Calculations on an O atom (bonded to 2 In, 1 Ga and 1 Zn; 3.84 Å from the defect) at interstitial H (charge +1; as a hydroxyl; nearest metals Ga at 2.4 Å, Zn at 2.5 Å, In at 2.7 Å, Ga at 2.8 Å and In at 3.1 Å) in am-InGaZnO4 with LAK on r²SCAN geometries (remark: such values missed their lab check; a learned potential made the glass) yield an oxygen-17 quadrupolar coupling C_Q of -3.21 MHz.